Computed values

gaseous Ni(C2H4), name: (ethylene)nickel | ωB97M-V//ωB97X-D3(BJ) | Ni 3d weight in the hole orbital created by vertical ionization: 86 % | Ni 4s weight in the hole orbital created by vertical ionization: 12 % | rms radius of the hole orbital for vertical ionization: 0.9 Å